At the HISS level, V_N near the Al2SiO5/GaN(0001) interface (1.5 Å into the GaN from interface 1, the Ga face, (0001), of GaN against Al2SiO5, at a site bonded to 4 Ga) (remark: one site in one model; the defect moves or rebonds away from this site; includes a wider rearrangement of the stack; not converged with the cell's size; the same calculation in HSE06 missed its lab check) shows a spacing of the (q/q−1) and (q+1/q) charge transition levels, U_eff = ε(q/q−1) − ε(q+1/q), at q = +2 of -0.54 eV and a spacing of the (q/q−1) and (q+1/q) charge transition levels, U_eff = ε(q/q−1) − ε(q+1/q), at q = +1 of 1.38 eV.
According to rev-vdW-DF2, RuO4(ads) on clean Cu(100) (coverage 0.99 per nm², intact) (remark: the same calculation in r2SCAN+rVV10 missed its lab check) has an E_slab+ads − E_slab − E_ads,free of -2.68 eV.
At the rev-vdW-DF2 level, the surface reaction SiCl4* → SiCl3* + Cl* on NiSi (111), Ni/Si-terminated, carrying 6.9 Cl per nm² beforehand (1.16 nm² cell) (remark: this method missed its lab check on clean surfaces' barriers; the saddle has no imaginary mode on a rigid slab; the saddle is mainly another motion than the bond's breaking) shows an E_a from the adsorbed reactant of 2.06 eV, an E_TS − E(gas-phase reactant) of 1.69 eV and a ΔE_a,app (covered − clean), with gas-phase reference states of 1.58 eV.
According to r²SCAN+rVV10, the reaction O-Ni(dmap)* + H2O → O-Ni(OH)* + Hdmap (co-reactant's ligand exchange; following O-H* + Ni(dmap)2 → O-Ni(dmap)* + Hdmap; the grafted Ni is bonded to one O of the surface; dmap = 1-dimethylamino-2-propoxo) on hydroxylated (101) surface of α-cristobalite SiO2, 4.9 OH nm⁻², all single silanols (1.63 nm² cell) (remark: this method missed its lab check on barriers; a higher saddle may lie on the way; the reference surface isn't in its lowest form; the reference surface relaxed to a lower form) has a surface reaction barrier from the adsorbed reactant, E_act of 0.54 eV, an E_TS relative to separated reactants of -0.31 eV, a backward barrier from the adsorbed products of 0.03 eV and an energetic span δE, max(E_j − E_i) with state j after state i, desorption included of 2.09 eV.
At the ωB97M-V with measured sublimation enthalpies level, the W(CH3)6/N2H4 process for W, W(CH3)6(g) + 3 N2H4(g) → W(s) + 6 HCN(g) + 12 H2(g) (remark: this method missed its lab check) shows a change in enthalpy on reaction, ΔH, at 298 K of 3.40 eV.
At the r²SCAN level, the Zn-doped Σ5 (001) twist grain boundary of fcc Rh (substituting for Rh, 2.77 solute atoms per nm²) shows a smallest distance between an zinc atom and any rhodium atom of 2.48 Å, a QTAIM (Bader) atomic charge of the Zn solute of 0.47 e and a segregation-induced normal expansion of the grain boundary, relative to the undecorated boundary of -0.02 Å.
At the r²SCAN+rVV10 level, the etch step (*Cl)(*O)(*OH)2AlCl2 → the surface without it + AlCl3(g) (AlCl3 leaving; once the site has reacted with 3 HCl) on Al2O3 (amorphous, clean surface) (at the Al that starts bonded to O at 1.87, O at 1.94, O at 1.99, Cl at 2.25, Cl at 2.35 and Cl at 2.43 Å, whose 1.94 Å bond breaks, whose 1.87 Å bond breaks, whose 1.99 Å bond breaks, 1.11 nm² cell) (remark: it's only for a move to another site; one patch of a glass that a learned potential made; the saddle covers only part of the step; the saddle may be that of another motion) shows a zero-point correction to the activation barrier (from an intermediate) of -0.03 eV.
According to RPBE//r²SCAN+rVV10, the reaction SiHCl2* → SiCl2* + H* (decomposition of an adsorbed fragment; the group's H moves to a surface Ge atom that is bonded to its site, and its Si atom bonds to a surface Ge atom that is bonded to its site) at neighbouring atoms of two dimers in one row (Ge-SiHCl2 and Ge-H) on otherwise clean Ge(001)-(2×1) surface (2.56 nm² cell) (remark: r2SCAN+rVV10 missed its lab check on barriers; the reference surface relaxed to a lower form) has an activation energy barrier (E_a) of 0.87 eV and a reverse barrier of 0.55 eV.